hydroxylated (101) face of α-cristobalite SiO2 with 4.9 OH nm⁻² present as single silanols, loss peak (mostly the O-H stretch of OH bonded to Zr; the lower in wavenumber of 2 such) in the infrared difference spectrum (after less before, reacting groups only, field normal to the surface, 20 cm-1 line width) of the step Zr-O-H* + Hf(NMe2)4 → Zr-O-Hf(NMe2)3* + HNMe2 (earlier: ZrCl4 binds at O-H and loses Cl as HCl, then H2O replaces the grafted group's Cl with OH, releasing HCl (three times)), cell covering 1.6 square nanometres by r2SCAN+rVV10 (remark: not checked against measurements; the product may have lower forms) -> IR band strength lost per cell, taken as that of one line with the same peak amplitude 17 km/mol